Within RPBE on rescaled r2SCAN geometries, boron trapped by the titanium vacancy in tetragonal TiAl₃ (titanium trialuminide) in I4/mmm, #139 (B next to 5 Al and 3 Ti, host Al displaced off the lattice sites, including the vacancy's formation, B taken from α-rhombohedral B, removed Ti referred to the pure element) (remark: not checked against measurements; a site further from the vacancy may bind it more) is found to have a solution energy (without zero-point energy) of 3.23 eV.
one Cr atom on free-standing monolayer 1H-WS2 with one S vacancy in the upper face (where it lands from below) was studied in r2SCAN+rVV10, where its Bader charge of Cr equals 0.87 e, its Hirshfeld moment of Cr equals 4.46 μB, its net spin moment equals 6 μB, its shortest Cr-S distance equals 2.40 Å and its shortest Cr-W distance equals 3.02 Å.
An In atom (neighbours O at 2.13, 2.14, 2.18, 2.22 and 2.29 Å; H at 1.91 Å; nearest metal Zn at 3.09 Å; 1.91 Å from the defect) at an O vacancy holding one H (charge +1; as H on metal; the missing O was bonded to 3 In; nearest metals In at 2.0 Å, In at 2.1 Å, In at 2.2 Å, In at 3.2 Å and Ga at 3.6 Å) in amorphous In-Ga-Zn oxide (In:Ga:Zn = 3:1:1) was studied in LAK ΔSCF on r2SCAN geometries (remark: not checked against measurements; a learned potential made the glass; without the cell's charged background, about 0.2 eV higher per unit of positive charge), where its core-level In 3d binding-energy shift (relative to its element's mean in the defect-free film) equals 0.09 eV.
Within HSE06 (relaxed in HSE06), interstitial H in a non-crystalline In-Ga-Zn mixed oxide (In:Ga:Zn = 1:1:4 by moles of metal) (remark: a learned potential made the glass; not checked against measurements; in r2SCAN it would probably ionise first at some sites) is found to have a standard deviation over sites of the lowest single-hop barrier (charge -1, H moves among the metals) of 0.30 eV.
a Si dangling bond (backed by two O and one Si) near the interface of SiO2 on Si(110) (1.4 Å into the amorphous SiO2 from interface 1, total charge 0, reaction: Si• + H2O → Si-OH + H) was studied in DFT-HSE06 (remark: one path at one site in one model; the released atom ends up bonded, not free; an end point may not be fully relaxed; more than one step, with one saddle converged; not checked against measurements), where its energy of the transition state relative to the neutral dangling bond alone and H2O in the gas equals 0.43 eV.
the reaction MoO(EtCp)* → MoO* + (EtCp)* on Mo(110) was studied in harmonic transition-state theory on rev-vdW-DF2 (remark: this method missed its lab check on barriers; the saddle has no imaginary mode on a rigid slab), where its log10 of the forward rate constant in s⁻¹ (200 °C) equals 3.8, its log10 of the forward rate constant in s⁻¹ (300 °C) equals 5.3, its log10 of the forward rate constant in s⁻¹ (400 °C) equals 6.3 and its log10 of the backward rate constant in s⁻¹ (300 °C, per site at unit coverages) equals 8.9.
an antiparallel bilayer of SnS2 on ZrS2 sliding from AbC AcB to AbC BaC stacking (sites lettered from the bottom, anions in capitals, strained to a common lattice) was studied in DFT (LDA) (remark: not checked against measurements), where its peak interlayer shear stress (out of AbC AcB stacking) equals 489 MPa.
Within transition-state theory on optB88-vdW//r2SCAN+rVV10, (diisopropylamino)silane adsorbed on a full inhibitor layer of aniline (bound by aniline → C6H6N* + ½ H2; 5.4 per nm²) on bare copper(111) (supercell area 1.48 nm², p_gas = 10 Pa) (remark: not checked against measurements; with estimated vibrations) is found to have a log10 of the equilibrium fractional coverage by the intact molecule, ignoring reactions (250 °C) of -8.8.
Within DFT-r2SCAN, an In atom (neighbours O at 2.06, 2.14, 2.20 and 2.21 Å; nearest metal Ga at 2.97 Å; 1.89 Å from the defect) with the most spin in its sphere at an O vacancy (charge +1; the missing O was bonded to 1 In and 2 Ga; nearest metals Ga at 1.8 Å, In at 1.9 Å, Ga at 2.9 Å, In at 3.0 Å and Zn at 3.3 Å) in amorphous multicomponent oxide with In, Ga and Zn cations in a mole ratio of 4:2:3 (remark: not checked against measurements; a learned potential made the glass; this method's Ga and In couplings were 30 to 70% too small in two measured radicals; the isotropic part lacks core polarization; this form is never the stable one in HSE06) is found to have an isotropic ¹¹⁵In hyperfine coupling of 2762 MHz, a principal ¹¹⁵In hyperfine value (smallest in size) of 2686 MHz, a principal ¹¹⁵In hyperfine value (middle in size) of 2687 MHz and a principal ¹¹⁵In hyperfine value (largest in size) of 2911 MHz.
oxygen vacancy in Ru(0001)/a-Al₂O₃/Ru(0001) stack (site in the amorphous Al₂O₃ film with 3 Al bonds, 5.5 Å from the electrode's outermost plane at interface 2, 10.5×10¹³ cm⁻²) was studied in LAK (remark: one site in one model; the charge is unsure), where its charge state at the electrode's Fermi level equals 2 e.
Within transition-state theory on optB88-vdW//r2SCAN+rVV10, RuO4 adsorbed on Ru(0001), with a quarter layer of O in hcp hollows (2×2) (1.01 nm² cell) (remark: not checked against measurements; a lower, reacted state exists) is found to have a Arrhenius activation energy of molecular desorption (250 °C) of 3.09 eV, a log10 of the rate constant of molecular desorption in s⁻¹ (150 °C) of -19.8, a log10 of the rate constant of molecular desorption in s⁻¹ (250 °C) of -12.7, a log10 of the rate constant of molecular desorption in s⁻¹ (350 °C) of -8.0 and a log10 of the rate constant of molecular desorption in s⁻¹ (450 °C) of -4.6.
the gas-phase ion-pair formation e⁻ + RuCp(CO) → RuCp⁻ + CO⁺ + e⁻ was studied in B2GP-PLYP-D3(BJ)//ωB97X-D3(BJ) (remark: not checked against measurements; a ground state's spin is unsure), where its thermochemical threshold energy at 0 K equals 16.11 eV.
An In atom (bonded to 5 O and 1 H; to 6 O without the defect; 1.89 Å from the defect) at an O vacancy holding one H (charge +1; as H on metal; the missing O was bonded to 2 In and 1 Ga; nearest metals Ga at 1.7 Å, In at 2.1 Å, In at 3.3 Å, In at 3.5 Å and Ga at 3.6 Å) in amorphous multicomponent oxide with In, Ga and Zn cations in a mole ratio of 2:3:1 was studied in HSE06 on r2SCAN geometries (remark: such values missed their lab check, which had only other elements; a learned potential made the glass), where its quadrupole coupling C_Q of ¹¹⁵In equals -201 MHz.
Within DD-r2SCAN, Cr substituting for Al (CrAl) in α-alumina in R3̄c, #167 (M_tot = 1 μ_B at q = +2, M_tot = 2 μ_B at q = +1) (remark: such values missed their lab check) is found to have an emission width at 0 K (electron capture at charge +2) of 0.79 eV.
Within r2SCAN-D4//ωB97X-D3(BJ), the gas-phase ion-pair formation e⁻ + Si(vinyl)3 → Si(vinyl)2⁺ + C2H3⁻ + e⁻ (remark: not checked against measurements) is found to have a thermochemical threshold energy at 0 K of 10.10 eV.
the gas-phase dissociative ionization e⁻ + IrCp(CO)(PH3) → Ir(CO)(PH3)⁺ + Cp + 2 e⁻ was studied in ωB97M-V//ωB97X-D3(BJ) (remark: not checked against measurements), where its thermochemical threshold energy at 0 K equals 11.51 eV.